{"compound": "methyl-functionalized amorphous SiO2 (model of SiOCH) with 2.8 Si-CH3/nm² and 1.4 OH/nm²", "system": "reaction O-H* + Ta(NtBu)(NMe2)3 → O-Ta(NHtBu)(NMe2)3* (Ta(NtBu)(NMe2)3 = (tert-butylimido)tris(dimethylamido)tantalum), 1.45 nm² slab cell, gas phase at 10 Pa", "method": "transition-state theory on optB88-vdW//r2SCAN+rVV10", "remark": "r2SCAN+rVV10 missed its lab check on sticking probabilities; one patch of a glass that a learned potential made; the slab may have a lower form; with estimated vibrations", "log10 of the rate constant of the reaction from the adsorbed state in s⁻¹ (250 °C)": 11.3}
{"compound": "gas-phase dissociation GaH2(SiMe3) → GaH(SiMe3) + H", "method": "ωB97M-V//ωB97X-D3(BJ)", "remark": "not checked against measurements", "bond dissociation energy at 0 K [eV]": 3.29}
{"compound": "β-Si3N4", "system": "complex formed by hydrogen at an interstitial site and a boron substitutional on silicon (H_i–B_Si), total spin moment of 1 μB in the -1 charge state and 0 μB in the -2 charge state, with a metastable structure in the -2 charge state", "method": "r2SCAN + one-dimensional multiphonon theory with HSE06 coupling", "remark": "one charge is never the lowest (negative U); it has rearranged away from the named sites; the pair isn't bound at some charges; one vibration describes it poorly; the carrier changes its orbital on the way; depends on where the coupling is taken; such values missed their lab check badly, and real capture can be far faster", "direct multiphonon capture cross-section at 300 K (electron capture at charge -1) [cm²]": 2.9e-19}
{"compound": "first-order saddle point on the gas-phase protolysis pathway from BCl3 + CH3OH to BCl2OCH3 + HCl", "system": "singlet pathway", "method": "ωB97X-D3(BJ)", "B-Cl distance (breaking bond) [Å]": 2.31, "B-Cl Mayer bond order (breaking bond)": 0.56, "H-O distance (breaking bond) [Å]": 1.21, "H-O Mayer bond order (breaking bond)": 0.41, "B-O distance (forming bond) [Å]": 1.47, "B-O Mayer bond order (forming bond)": 0.95}
{"compound": "amorphous oxide with a metal composition of In:Ga:Zn = 4:1:1", "system": "In atom (neighbours O at 2.02, 2.11 and 2.21 Å; H at 1.75 Å; nearest metal In at 3.19 Å; 1.75 Å from the defect) at an O vacancy holding one H (charge -1; as H on metal; the missing O was bonded to 3 In and 1 Ga; nearest metals In at 2.2 Å, In at 2.2 Å, Ga at 2.6 Å, In at 2.9 Å and In at 3.0 Å)", "method": "HSE06 on r2SCAN geometries", "remark": "such values missed their lab check, which had only other elements; a learned potential made the glass; metals trap two of the electrons, and in HSE06 such forms are almost never as stable as charge +1; includes a lasting rearrangement of the glass", "quadrupole coupling C_Q of ¹¹⁵In [MHz]": -407, "field-gradient asymmetry η": 0.77}
{"compound": "hydrogenation of the surface acac ligand to Hacac* by CH3OH*, leaving CH3O*, on Co(0001)", "system": "Hacac: acetylacetone (enol), acac: acetylacetonate", "method": "rev-vdW-DF2", "remark": "not checked against measurements", "reaction energy (each species adsorbed separately) [eV]": -0.11}
{"compound": "reaction InF(NH2)2(g) + e⁻ → In(NH2)2⁻(g) + F(g)", "method": "CCSD(T)//ωB97X-D3(BJ)", "remark": "not checked against measurements", "thermochemical threshold energy at 0 K [eV]": 3.07}
{"compound": "a-Al2O3 with an OH site density of 7.2 sites/nm²", "system": "dicarbonyl(methylcyclopentadienyl)(nitrosyl)molybdenum adsorbed, 1.11 nm² supercell", "method": "r2SCAN+rVV10", "remark": "one patch of a glass that a learned potential made; the slab has a lower form", "shortest distance from the molecule's O to the surface's Al [Å]": 2.09, "net Bader charge of the adsorbed molecule [e]": 0.00}
{"compound": "bare W(110) surface", "system": "full inhibitor layer of FC6H4NH2 (bound by FC6H4NH2 → C6H5NF* + ½ H2), 2.7 molecules per nm² in a 1.48 nm² surface cell", "method": "r2SCAN+rVV10", "work function [eV]": 3.83}
{"compound": "amorphous Ga2O3 (a-Ga2O3)", "system": "Ga atom (bonded to 5 O; 3.42 Å from the defect) at an O vacancy holding one H (charge -1; as H on metal; the missing O was bonded to 3 Ga; nearest metals Ga at 1.6 Å, Ga at 1.6 Å, Ga at 2.1 Å, Ga at 3.3 Å and Ga at 3.4 Å)", "method": "HSE06 on r2SCAN geometries", "remark": "such values missed their lab check; a learned potential made the glass; metals trap two of the electrons, and in HSE06 such forms are almost never as stable as charge +1", "quadrupole coupling C_Q of ⁷¹Ga [MHz]": 6.2}
{"compound": "cleavage of fluorine from surface-bound WF5, with WF4 and F both staying adsorbed, on tetragonal WSi2(112) terminated by silicon", "method": "rev-vdW-DF2", "remark": "this method missed its lab check; further bonds break past the saddle", "activation barrier from the adsorbed reactant [eV]": 0.06}
{"compound": "polar orthorhombic (Pca21) ZrO2 with La on 6.25% of the cation sites and compensating vacancies on 1.56% of the O sites", "system": "(111) film, equibiaxial strain -1%, one SQS realization, cell contents Zr30La2O63", "method": "DFT-LDA", "remark": "not checked against measurements", "mean static permittivity (at fixed strain)": 25.2, "static permittivity normal to the film (at fixed strain)": 25.9, "mean optical permittivity": 5.45, "static permittivity along the long axis a (at fixed strain)": 21.6, "static permittivity along b (at fixed strain)": 26.3, "static permittivity along the polar axis c (at fixed strain)": 27.8}
{"compound": "elementary step cyclo[CCCH2CH2CHCHCH2CH]* + O* -> cyclo[CCCH2CH2CCHCH2CH]* + OH* on the Ru(0001) surface", "method": "optB88-vdW//rev-vdW-DF2", "remark": "not checked against measurements", "reaction energy (each species adsorbed separately) [eV]": 0.59}
{"compound": "wurtzite CdS", "space_group": "P63mc", "system": "C on Cd's site", "method": "r2SCAN+rVV10 with HSE06 band edges", "zero phonon line (electron capture at charge +2) [eV]": 1.29, "relaxation energy (electron capture at charge +2) [eV]": 0.45, "mean phonon energy (electron capture at charge +2) [meV]": 28, "lower bound on the Huang Rhys factor (electron capture at charge +2)": 15.8, "classical barrier to nonradiative capture (electron capture at charge +2) [eV]": 0.40, "emission width at 300 K (electron capture at charge +2) [eV]": 0.37}
{"compound": "zinc-blende ZnS", "space_group": "F-43m", "system": "germanium substitutional on zinc (Ge_Zn), ground-state structure at each charge state q", "method": "HSE06 hybrid DFT", "remark": "a charge isn't stable at this strain; not checked against measurements", "change in formation energy at a hydrostatic volume change of +1.5% (charge +1, Fermi level at the valence band top) [meV]": -70, "change in formation energy at +2% biaxial strain in the (001) plane (charge +1, Fermi level at the valence band top) [meV]": 13, "change in formation energy at -1% strain under uniaxial stress along [110] (charge +1, Fermi level at the valence band top) [meV]": 59, "change in formation energy at +1% strain under uniaxial stress along [110] (charge +1, Fermi level at the valence band top) [meV]": 2}
{"compound": "Al(iPr-amd)(CH3) adsorbed on Al-terminated θ-CuAl2(001)", "system": "iPr-amd: N,N'-diisopropylacetamidinate", "method": "RPBE//rev-vdW-DF2", "remark": "the same calculation in rev-vdW-DF2 missed its lab check", "formation energy (against Al(s), CH4(g), NH3(g) and H2(g)) [eV]": 9.01}
{"compound": "OH-terminated monoclinic HfO2(-111) (2.3 terminal and 2.3 bridging OH nm⁻²)", "system": "reaction SiMe3(NMe2) → SiMe3* + NMe2* (with further changes of bonds; SiMe3(NMe2) = (dimethylamino)trimethylsilane), 1.31 nm² supercell", "method": "HSE06-D3(BJ)//r2SCAN+rVV10", "remark": "r2SCAN+rVV10 missed its lab check on barriers; a lower path may exist", "activation barrier (from the adsorbed state) [eV]": 1.23, "transition-state energy (relative to the separated reactants) [eV]": -0.09}
{"compound": "Cd-doped tetragonal (P42/nmc) Hf0.5Zr0.5O2 with Cd on 9.38% of cation sites and compensating vacancies on 4.69% of O sites", "system": "0 GPa, Zr15Hf14Cd3O61 quasirandom supercell, single configuration", "method": "HSE06 on r2SCAN+rVV10 geometries", "remark": "the same calculation in r2SCAN+rVV10 missed its lab check; the polar phase is strongly distorted; a more distorted form of the stress-free polar phase is lower; the tetragonal cell is distorted, and is tetragonal only on average", "energy relative to the polar Pca21 phase [meV per formula unit]": -46.3}
{"compound": "one Ru atom on suspended single-layer 1H-WS2 with a vacancy cluster of one W plus three nearest-neighbour S atoms, cut from the top face", "system": "adsorbed from above", "method": "r2SCAN+rVV10", "remark": "this method missed its lab check", "height above the sheet's mid-plane [Å]": -0.04}
{"compound": "AlHCl2(ads) → AlHCl(ads) + Cl(ads) on Al-terminated γ-TiAl(110)", "method": "harmonic transition-state theory on r2SCAN+rVV10//rev-vdW-DF2", "remark": "the same calculation in rev-vdW-DF2 missed its lab check on barriers; the slab's lower magnetic state isn't used", "log10 of the forward rate constant in s⁻¹ (200 °C)": 8.3, "log10 of the forward rate constant in s⁻¹ (300 °C)": 9.1, "log10 of the forward rate constant in s⁻¹ (400 °C)": 9.7, "log10 of the backward rate constant in s⁻¹ (300 °C, per site at unit coverages)": 11.6, "log10 of the reaction probability per collision from the gas (300 °C)": 0.0}
{"compound": "CF3C(O)2CHC(O)CF(O)O(a) → CF3C(O)2CHCO(a) + OCFO(a) on the copper (111) surface", "method": "harmonic transition-state theory on r2SCAN+rVV10//rev-vdW-DF2", "remark": "the same calculation in rev-vdW-DF2 missed its lab check on barriers", "log10 of the forward rate constant in s⁻¹ (200 °C)": 5.9, "log10 of the forward rate constant in s⁻¹ (300 °C)": 7.3, "log10 of the forward rate constant in s⁻¹ (400 °C)": 8.2, "log10 of the backward rate constant in s⁻¹ (300 °C, per site at unit coverages)": -2.1}
{"compound": "cubic diamond (C)", "system": "fluorine at an interstitial site (F_i), zero net charge, N↑ − N↓ = 1", "method": "DFT (PBEsol)", "remark": "from a small supercell, whose images affect the defect strongly", "distance from F to C (the nearest C) [Å]": 1.31, "distance from F to C (the 2nd nearest C) [Å]": 1.53, "distance from F to C (the 3rd nearest C) [Å]": 1.88, "distance from F to C (the 4th to 5th nearest C) [Å]": 1.97}
{"compound": "low-density amorphous InGaZnO4 (5.53 g/cm³)", "system": "Zn atom (neighbours O at 1.98, 2.03 and 2.09 Å; H at 1.71 Å; nearest metal Zn at 3.02 Å; 1.71 Å from the defect) at an O vacancy holding one H (charge -1; as H on metal; the missing O was bonded to 1 In, 1 Ga and 1 Zn; nearest metals Zn at 1.8 Å, In at 2.4 Å, Ga at 2.8 Å, In at 2.9 Å and Zn at 3.0 Å)", "method": "LAK ΔSCF on r2SCAN geometries", "remark": "not checked against measurements; a learned potential made the glass; metals trap two of the electrons, and in HSE06 such forms are almost never as stable as charge +1; includes a lasting rearrangement of the glass; without the cell's charged background, about 0.2 eV higher per unit of positive charge", "core-level Zn 2p binding-energy shift (relative to its element's mean in the defect-free film) [eV]": 0.40}
{"compound": "isolated neutral Sc–Mn diatomic system", "system": "lowest electronic state obtained, classical binary collision, repulsive part of the potential only, energy in the centre-of-mass frame", "method": "scalar-relativistic LDA", "remark": "not checked against measurements", "momentum-transfer cross section (at 100 eV) [Å²]": 2.82, "momentum-transfer cross section (at 300 eV) [Å²]": 1.77, "momentum-transfer cross section (at 1000 eV) [Å²]": 0.974, "momentum-transfer cross section (at 3000 eV) [Å²]": 0.474}
{"compound": "gaseous Mo(Me-amd)⁻", "system": "septet, anion of: (N,N'-dimethylacetamidinato)molybdenum", "method": "B2GP-PLYP-D3(BJ)//ωB97X-D3(BJ)", "remark": "a ground state's spin is unsure", "electronic energy of the quintet relative to the septet [eV]": 0.14}
{"compound": "amorphous oxide with a metal composition of In:Ga:Zn = 3:1:2", "system": "O atom (bonded to 3 In and 1 Zn; 3.83 Å from the defect) at interstitial H (charge -1; as H on metal; nearest metals Ga at 1.7 Å, In at 1.9 Å, Zn at 2.2 Å, Ga at 3.0 Å and In at 3.4 Å)", "method": "r2SCAN meta-GGA", "remark": "not checked against measurements; a learned potential made the glass; the structure isn't a minimum in HSE06; usually not the lowest form at this charge; without the cell's charged background, about 0.2 eV higher per unit of positive charge; with the core hole its sign may differ", "initial-state O 1s binding-energy shift (relative to its element's mean in the defect-free film) [eV]": -0.50, "initial-state O 1s binding-energy shift (relative to the same atom without the defect) [eV]": -0.42}
{"compound": "polar orthorhombic (Pca21) Hf0.5Zr0.5O2 with Ta on 6.25% of the cation sites and N on 3.12% of the anion sites", "system": "stress-free, one quasi-random Hf15Zr15Ta2O62N2 cell, uniform polarization reversal with the polar and spacer layers swapping roles", "method": "r2SCAN+rVV10", "remark": "not checked against measurements", "energy of the reversed state relative to the start, with the dopants left in place [meV per formula unit]": 14.9, "spontaneous polarization (half the charge switched along c) [μC/cm²]": 53.8}
{"compound": "amorphous oxide with a metal composition of In:Ga:Zn = 3:1:1", "system": "In atom (bonded to 5 O; 3.83 Å from the defect) at an O vacancy holding one H (charge +1; as H on metal; the missing O was bonded to 1 In and 3 Zn; nearest metals In at 2.0 Å, Zn at 2.1 Å, Zn at 2.2 Å, Zn at 2.7 Å and Zn at 3.2 Å)", "method": "LAK on r2SCAN geometries", "remark": "such values missed their lab check, which had only other elements; a learned potential made the glass", "quadrupole coupling C_Q of ¹¹⁵In [MHz]": 207}
{"compound": "wurtzite ZnO with Be on 25% of the cation sites", "system": "stress-free, one quasi-random Zn36Be12O48 cell, single domain", "method": "DFT (PBEsol)", "remark": "the same calculation in r2SCAN+rVV10 missed its lab check; functionals disagree widely", "piezoelectric constant d33 [pm/V]": 7.9, "piezoelectric constant d33,f of a clamped film (along c) [pm/V]": 4.34}
{"compound": "isolated neutral K–Ca diatomic system", "system": "lowest-lying state found, central collision (b = 0), energy in the centre-of-mass frame", "method": "scalar-relativistic r2SCAN", "remark": "not checked against measurements", "distance of closest approach (at 1000 eV) [Å]": 0.4735, "distance of closest approach (at 3000 eV) [Å]": 0.3079}
{"compound": "SiO2/Si0.75Ge0.25(110) system with the in-plane lattice parameter fixed to that of Si", "system": "O vacancy (charge 0; 4.7 Å into the amorphous SiO2 from the interface; nearest its centre are Si at 1.2 Å, Si at 1.4 Å and O at 2.1 Å) in a stack", "method": "PBEsol on HSE06 geometries", "remark": "atoms' shifts narrowly missed their lab check; one small model of the interface", "initial-state O 1s binding-energy shift caused by the defect (one atom 2.5 Å from the defect's centre) [eV]": -0.02, "initial-state O 1s binding-energy shift caused by the defect (one atom 2.6 Å from the defect's centre) [eV]": -0.05, "initial-state O 1s binding-energy shift caused by the defect (one atom 3.0 Å from the defect's centre) [eV]": 0.06, "initial-state Si 2p binding-energy shift caused by the defect (one atom 3.0 Å from the defect's centre) [eV]": -0.02, "initial-state O 1s binding-energy shift caused by the defect (one atom 3.1 Å from the defect's centre) [eV]": 0.00, "initial-state Si 2p binding-energy shift caused by the defect (one atom 3.3 Å from the defect's centre) [eV]": -0.02}
{"compound": "atomic H adsorbed on Ir(111)", "method": "rev-vdW-DF2", "remark": "this method missed its lab check", "formation energy (against H2(g)) [eV]": -0.50}